DFT results

crystal, case, functional, remark, "energy of molecular adsorption, with negative values meaning bound [eV]"
a-SiO₂ with an OH site density of 4.1 sites/nm², "MoCl5 adsorbed on a full inhibitor layer of bis(dimethylamino)dimethylsilane (bound by SiMe2(NMe2)2 + H* → SiC4H12N* + C2H7N; 2.1 per nm²), lateral cell area: 1.45 nm²", rev-vdW-DF2//r²SCAN+rVV10, not checked against measurements; one patch of a glass that a learned potential made; the slab has a lower form, -0.85
a-Si₃N₄ surface bearing 4.3 NH₂ groups and 4.3 NH groups per nm², "diethyl sulfide adsorbed, lateral cell area: 1.16 nm²", rev-vdW-DF2//r²SCAN+rVV10, not checked against measurements; one patch of a glass that a learned potential made; the slab has a lower form, -0.59
bare Ru(0001), "bis(2,4-dimethylpentadienyl)ruthenium adsorbed on a full inhibitor layer of acetylacetone (enol) (bound by Hacac → C5H7O2* + ½ H2; 2.5 per nm²), 1.57 nm² cell", optB88-vdW//r²SCAN+rVV10, not checked against measurements, -1.01
a-Al₂O₃ with an OH site density of 7.2 sites/nm², "MoO2Cl2 adsorbed on a full inhibitor layer of 1-octanethiol (bound by OctSH + OH* → C8H17S* + H2O; 4.5 per nm²), less one molecule per cell,, lateral cell area: 1.11 nm²", optB88-vdW//r²SCAN+rVV10, not checked against measurements; includes a rearrangement of the surface; one patch of a glass that a learned potential made; the slab has a lower form, -0.81